First-principles data

Calculations on InAl2As3 (Cm) (on the lattice of InAl2P3) with DFT-PBE yield a reciprocal of the direction-averaged inverse hole effective mass of 0.280 m_e.
With DFT-PBE, we obtain for HfNbGe2O8 (P-4m2, No. 115) (pressure: 3 GPa) a lattice constant a of 3.474 Å, a cell parameter along the c axis of 10.64 Å, a density of 7.042 g cm⁻³, an average distance from each atom to its closest neighbor of 1.950 Å, a shortest Hf–neighbor distance in the first coordination shell of 1.992 Å and a longest Hf–neighbour distance in the first coordination sphere of 1.992 Å.
Calculations on HgCd2S2Se (P3m1, No. 156) (+4.5% shear, axes [0001] and [11-20]) with Stillinger-Weber (force field) yield an E(ε) − E(0) of 4.744 meV atom⁻¹ and a shear stress of 1.305 GPa.
Calculations on HfZrTi2N4 (R3m, No. 160) (+3% equibiaxial strain in (0001)) with DFT-r2SCAN yield an electronic density of states near the Fermi level (within about 0.2 eV) of 0.361 states/eV per atom.
Calculations on Ti4Si3Ge (P2/m, No. 10) (-1% equibiaxial strain in (100)) with DFT-r2SCAN yield a volume per atom of 14.7 Å³ per atom.
Calculations on CeAg2Si2 (I4/mmm, No. 139) with RPBE yield a net spin moment of 0.12 μB/atom.
With rVV10, we obtain for GeGaSbTe4 (R3m, No. 160) a formation energy per atom of -0.03 eV per atom.
With DFT-r2SCAN, we obtain for a 2D sheet of SnWS3Se (remark: doubtful) a work function Φ of 5.64 eV.
With DFT-PBEsol, we obtain for VWO5 (Pmn2_1, No. 31) (remark: doubtful) a maximum spin magnetic moment on a single atom of 0.476 Bohr magnetons.
Calculations on WNiP2 (P-3m1, No. 164) with DFT-PBEsol yield a volume per atom of 13.2 Å³ per atom.
With DFT-PBE, we obtain for Ba2HfZrO6 (Fm-3m, No. 225) a formation energy per atom of -3.34 eV per atom.
With DFT-r2SCAN, we obtain for a 2D sheet of TaTeSe (uniaxial strain εyy = +1.6%, y in-plane and ⊥ shortest lattice vector) a calculated bandgap of 0.00 eV.
With DFT-PBE, we obtain for TiSi3O8 (R3m, No. 160) a reciprocal of the direction-averaged inverse hole effective mass of 1.453 m_e.
Calculations on La4PdNiO8 (C2/m) (at 4.5 GPa) with DFT-HSE06 (remark: not the ground state) yield a net spin moment of 0.14 μB/atom.
Calculations on Al2B2N3Sb (R3m) with PBE+D3(BJ) yield a volume per atom of 11.0 Å³ per atom.
Calculations on Cu2CdSnO4 (C2/m, No. 12) (-0.75% equibiaxial strain in (001)) with PBE+U+D3(BJ) yield an E(ε) − E(0) of 1.008 meV atom⁻¹ and a mean in-plane stress (negative in compression) of -1.452 GPa.